Crystal, Space group, Case, measured, Functional, Remark, Electron work function [eV]
ordered Mg0.75Cd0.25(111) surface, Pm-3m, film thickness 10.0 Å, -, GGA-PBE, -, 3.90
In(110) surface, Im-3m, film thickness 21.5 Å, In (I4/mmm): work function = 4.02 eV, GGA-PBEsol, -, 3.90
gamma-CuTi-type AgTi(100) surface, -, film thickness 10.1 Å, -, DFT-LDA, -, 3.99
SnCuAg2(100) surface, P21/m, film thickness 4.9 Å, -, r²SCAN+SOC, -, 4.50
Pt2CoFe(110) surface, Pmmm, film thickness 6.5 Å, -, GGA-PBEsol, -, 5.25
ordered Ta0.5Nb0.5P(010) surface, Imm2, film thickness 10.0 Å, -, HSE, "doubtful: the step to a band edge, which was taken from another method's bands, may not hold here", 4.90
TiAl2, Cmmm, "(010) surface, 18.2 Å film", -, GGA-PBEsol, -, 4.29
NiSi, Pmmn, "(100) surface, 17.7 Å film", NiSi (Pnma): work function = 4.82 eV, optB86b-vdW, -, 4.97
FeCo, -, "(010) surface slab, around 12 Å thick, {110} surface in the parent cubic setting, substitutional Mn on the outermost Fe sites", -, GGA-PBEsol, -, 4.88
MoPt, -, "(100) film, about 9 Å thick ({0001} on the underlying hexagonal axes), with Fe for the outermost Mo", -, GGA-PBEsol, -, 4.90
PbPd2Y2(100) surface, P4/mbm, film thickness 3.9 Å, -, GGA-PBEsol, -, 3.45
orthorhombic MnP(001) surface, Pnma, film thickness 11.7 Å, -, DFT-LDA, -, 5.03
PdSbTe(001) surface, P213, film thickness 10.0 Å, -, DFT-LDA, -, 4.87
Sn2ZnNi, -, "(10-10) surface slab, approx. thickness 7 Å, In instead of the outermost Sn", -, GGA-PBEsol, -, 3.94
fcc Ir, Fm-3m, "(001) surface, 11.5 Å film", "work function = 5.67 eV (fcc, single crystal, (001) face)", GGA-PBE, -, 5.57
FeSi-type RuSi(001) surface, -, film thickness 9.4 Å, -, GGA-PBEsol, -, 4.69
Rh2Ir(11-20) surface, P-3m1, film thickness 4.1 Å, -, GGA-PBE, -, 4.59
ordered W0.5Mo0.5GeSi(100) surface, C2/m, film thickness 4.0 Å, -, optB86b-vdW, -, 4.58
Pb3Mg(11-20) surface, P-6m2, film thickness 5.3 Å, -, optB88-vdW, -, 3.81
BiLi5(10-10) surface, R32, film thickness 4.5 Å, -, GGA-PBE, -, 2.88
HfPdSi, Pnma, "(010) surface, 7.7 Å film", -, revPBE, -, 4.24
HfVSe4, P2/m, "sheet, 1 layer", -, PBE+D3(BJ), -, 5.36
bcc Ta(001) surface, -, film thickness 16.4 Å, "work function = 4.15 eV (single crystal, (001) face)", AM05, -, 3.76
NiPtGeSi(010) surface, P21/m, film thickness 5.4 Å, -, GGA-PBEsol, -, 4.67